Calculated properties

Calculations on trigonal La2O2Se (P-3m1) with DFT (r2SCAN) yield a modulus of rigidity of 50 GPa and a Young's modulus of elasticity of 129 GPa. With DFT (PBEsol), we obtain for Sr2Ag2Al (Fdd2) a modulus of rigidity of 16 GPa and a Young's modulus of elasticity of 43 GPa. Calculations on Ba2ScPt7As3 (I-4m2) with DFT (r2SCAN) yield a modulus of rigidity of 40 GPa and a Young's modulus of elasticity of 108 GPa. Calculations on TmRu2Ge2 (I4/mmm) with DFT (r2SCAN) yield a modulus of rigidity of 63 GPa and a Young's modulus of elasticity of 167 GPa. With DFT (r2SCAN), we obtain for tetragonal MgAs2O4 (P42/mbc) a modulus of rigidity of 31 GPa and a Young's modulus of elasticity of 81 GPa. Calculations on tetragonal MgHf4N5 (I4/m) with DFT (r2SCAN) yield a modulus of rigidity of 183 GPa and a Young's modulus of elasticity of 444 GPa. With r2SCAN+rVV10, we obtain for tetragonal AcHgBi2 (P4/nmm) a modulus of rigidity of 18 GPa and a Young's modulus of elasticity of 47 GPa. Calculations on monoclinic ZrSi29N40 (Pm) with DFT (r2SCAN) yield a modulus of rigidity of 122 GPa and a Young's modulus of elasticity of 314 GPa.